Formula; Space group; Case; Functional; Remark; Result
bare Ru(0001); -; "HfCl4 adsorbed on a full inhibitor layer of HCOOH (bound by HCOOH → CHO2* + ½ H2; 7.6 per nm²), 1.57 nm² cell, gas at 10 Pa"; transition-state theory on optB88-vdW//r²SCAN+rVV10; "not checked against measurements; with estimated vibrations"; common logarithm of the fraction of sites occupied by the intact molecule at equilibrium at 250 °C, disregarding reactions -5.8
Cu2O(100) with 5.6 bridging OH/nm² (model of native copper oxide); -; reaction O-H* + Ru(C6H6)(chd) → O-Ru(C6H6)(chd·H)* (Ru(C6H6)(chd) = (benzene)(1,3-cyclohexadiene)ruthenium), 1.43 nm² supercell, gas pressure 10 Pa; transition-state theory on HSE06-D3(BJ)//r²SCAN+rVV10; "r2SCAN+rVV10 missed its lab check on sticking probabilities; a lower path may exist; the product can fall back, so it assumes a further step that takes 1 s; with estimated vibrations"; "log10 of net reaction events per site per second at 150 °C, disregarding competing reactions -13.5; log10 of net reaction events per site per second at 250 °C, disregarding competing reactions -13.5; log10 of net reaction events per site per second at 350 °C, disregarding competing reactions -13.5; log10 of net reaction events per site per second at 450 °C, disregarding competing reactions -13.4"
gaseous MoFCl5; -; name: pentachlorofluoromolybdenum; binary-encounter-Bethe (BEB) theory on Hartree-Fock orbitals with an ωB97M-V threshold; "not checked against measurements; Hartree-Fock's electronic state may differ from DFT's"; "total ionization cross section at an incident electron energy of 12 eV 0.0793 Å²; total ionization cross section at an incident electron energy of 15 eV 1.43 Å²; total ionization cross section at an incident electron energy of 20 eV 5.58 Å²; total ionization cross section at an incident electron energy of 30 eV 11.8 Å²; total ionization cross section at an incident electron energy of 50 eV 17.3 Å²; total ionization cross section at an incident electron energy of 70 eV 18.6 Å²"
bare W(110); -; "Hf(NO3)4 adsorbed on a full inhibitor layer of acetic acid (bound by AcOH → C2H3O2* + ½ H2; 7.4 per nm²), 1.48 nm² cell"; optB88-vdW//r²SCAN+rVV10; "not checked against measurements; the adsorbed precursor is ionized, so this holds only at about one per cell"; molecular adsorption energy (negative if bound) -1.13 eV
IrSi; Pnma, orthorhombic; hydrogen diffusing interstitially, along [100], the slowest diffusion direction, tunneling neglected; r²SCAN+rVV10 + harmonic transition-state theory on rescaled r²SCAN geometries and vibrations; not checked against measurements; "log10 of the diffusion coefficient in m²/s at 100 °C -13.2; log10 of the diffusion coefficient in m²/s at 400 °C -10.2; log10 of the diffusion coefficient in m²/s at 800 °C -8.8; diffusion activation energy Q (from the slope of the Arrhenius plot at 400 °C) 0.50 eV; log₁₀[D₀/(m² s⁻¹)] at 400 °C -6.5"
cleavage of chlorine from surface-bound AlBrCl2, with AlBrCl and Cl both staying adsorbed, on Al3Ti(110) terminated by aluminum; -; -; rev-vdW-DF2; -; "aluminum-chlorine distance in the activated complex (bond being broken) 3.09 Å; magnitude of the TS imaginary frequency with the slab atoms held fixed 71 cm-1; net adsorbate charge at the transition state from Bader analysis -1.49 e; zero-point vibrational energy correction to the forward reaction barrier -0.01 eV"
Cu (111), bare; -; "reaction [C2H3O2]* + Hf(NEtMe)4 → NEtMe* + [C2H3O2]Hf(NEtMe)3* (Hf(NEtMe)4 = tetrakis(ethylmethylamido)hafnium) at a full inhibitor layer of acetic acid (bound by AcOH → C2H3O2* + ½ H2; 6.7 per nm²), less one molecule per cell,, A = 1.48 nm² per cell"; r²SCAN+rVV10; "not checked against measurements; an unconfirmed saddle"; "apparent barrier (transition state vs. separated reactants) 0.79 eV; Ea from the adsorbed state 1.57 eV"
[NbO(OH)4(H2O)]⁻ + H2O2 = [NbO(O2)(OH)2(H2O)2]⁻ + H2O (aqueous); -; ligand, in any protonation state: peroxide; ωB97M-V/SMD//B3LYP-D4 with no outer waters; not checked against measurements, and ωB97M-V/SMD's mean absolute error on binding constants is 8.1 log units; "log_10 K (25 °C) 5.6; standard Gibbs free energy of reaction at 25 °C -32.2 kJ/mol"